Computed values

| compound | space group | system | theory | energy relative to the C2 order with 54% unlike pairs [meV/atom] |
|---|---|---|---|---|
| Si2SO3 | C2, #5 | C2-ordered, unlike-pair fraction 38% | SevenNet-l3i5 (machine-learned potential) | -19.16 |